Computed values

DFT-r2SCAN run on near-interfacial oxygen vacancy in the GeO2/Ge(001) system, at a depth of 2.5 Å in amorphous GeO2 from interface 2, 2-fold coordinated by Ge (remark: one site in one model; one charge is only metastable; not converged with the cell's size; the same calculation in HSE06 missed its lab check) finished: trap energy ET − EV for the +2/+1 transition, referenced to the Ge valence band = -1.13 eV, trap energy ET − EV for the +1/0 transition, referenced to the Ge valence band = -0.91 eV
DFT-HSE06 run on near-interfacial oxygen vacancy in the Al2O3/Ge(001) system, 3.4 Å into amorphous Al2O3 from interface 2, the lower (001) face of Ge against Al2O3, site bonded to 3 Al (remark: one site in one model; one charge is only metastable; a nearby site is lower; a lower state of another sort isn't counted; includes a wider rearrangement of the stack; not converged with the cell's size; a lower structure may be missing; this method missed its lab check) finished: trap energy ET − EV for the +2/+1 transition, referenced to the Ge valence band = 1.13 eV, trap depth below the Ge conduction band, +2/+1 transition = -0.46 eV, (+2/+1) charge transition level above the VBM of amorphous Al2O3 = 3.39 eV, energy from the +2/+1 transition level up to the amorphous Al2O3 CBM = 2.05 eV, trap energy ET − EV for the +2/0 transition, referenced to the Ge valence band = 0.95 eV, trap depth below the Ge conduction band, +2/0 transition = -0.29 eV